First-principles data

Crystal	Space group	Case	Theory	Remark	Result
Ti7Te (titanium telluride)	Fm-3m, #225	lattice fixed to that of Zr7Te	r2SCAN	doubtful	net magnetic moment μ 0.45 μB/atom
intermetallic NpBi2	Cmce, #64	-	r2SCAN	-	net magnetic moment μ 1.29 μB/atom
intermetallic MnFe3Ni8	Fmmm, #69	strained +1.5% in shear between [001] and [010]	MEAM (force field)	-	strain energy E_s 0.723 meV per atom; shearing stress (τ) 1.360 GPa
intermetallic HfCuGa2	Cmcm, #63	-	PET-MAD-S 1.6 (machine-learned potential)	-	atomic volume 15.7 Å^3/atom
RbAgSiH6	P312, #149	-	PBEsol	without LO-TO splitting	highest phonon wavenumber at q = 0 (without LO–TO splitting) 1677 cm-1
intermetallic Nb3MnFe2	P4/mmm, #123	-	PBEsol	-	spectral reflectance at 589 nm 61.77 %; refractive index at 193 nm 0.829
Ti2Te (titanium telluride)	P63/mmc, #194	-	r2SCAN	-	incompressibility 98 GPa
Na2InGaTe4	Amm2	-	PBEsol	doubtful	harmonic mean of the directional hole effective masses 0.965 m0